Relaxed structures from a DFT study of the gas-phase protolysis Ta(OH)Cl4 + H2O → Ta(OH)2Cl3 + HCl

They can include metastable forms and fragments. Learned potentials proposed many of the starting structures.

The reactants' complex (4 Cl, 3 H, 2 O and 1 Ta atoms, singlet), relaxed in ωB97X-D3(BJ):
10
pbc="F F F"
Ta 0.249 0.315 -0.24
Cl 1.927 -1.222 0.317
Cl 1.077 1.777 1.359
Cl -0.802 -1.404 -1.474
Cl -1.821 1.407 -0.149
O 0.993 1.112 -1.704
H 1.235 1.291 -2.614
O -0.736 -0.781 1.509
H -0.422 -1.695 1.577
H -1.701 -0.799 1.419
